Simulation summary

Calculations on MoN (Pnma) with HSE12 yield a calculated bandgap energy of 0.0 eV. In experiments on MoN (hexagonal, ordered, P63mc), the band gap is 0 eV (a metal, no gap).
Calculations on Ca3Al4Zn2 (P-62m) with DFT (LDA) yield a calculated bandgap energy of 0.0 eV.
Calculations on Ba2ZrTiN4 (I-4) with HLE17 yield a calculated bandgap energy of 2.5 eV.
Calculations on RbMgAgTe2 (I-4m2) (uniaxial [001] strain of -0.5%) with SCAN yield a calculated bandgap energy of 1.9 eV.